DFT results

| formula | space group | case | method | result |
|---|---|---|---|---|
| BaCa3Pt6Cu2 | No. 160 | - | DFT-PBEsol | bulk modulus B 124 GPa |
| Ba2Pt4NiGe3 | P-4m2 | neutral Ni-on-Ge antisite (4-fold site), 30-atom cell | r²SCAN+rVV10 | D(E) averaged from about 0.4 eV below to about 0.4 eV above EF 0.693 states/eV per atom |